First-principles data

## Y2OS2(001) surface (P21/c), 10.1 Å slab
r²SCAN results
ionization energy: 6.29 eV

## CdAl7In6Mg2Sr4 (P-42m), far configuration
r2SCAN+rVV10 results
remark: doubtful
energy change ΔE on forming the pair from isolated defects: 0.112 eV

## V2CdBr6, neutral Br vacancy (next to 1 Cd and 2 V) in a sheet, 27-atom cell
r²SCAN results
remark: not the ground state
total spin magnetic moment of the cell: 17 μ_B
largest on-site spin moment: 2.661 μ_B

## Ti2Hf3S5Se5 (Cm)
optB88-vdW results
remark: doubtful: the gap is so narrow that the bands may be crossed or inverted
calculated smallest valence-to-conduction band gap at the same k-point: 0.123 eV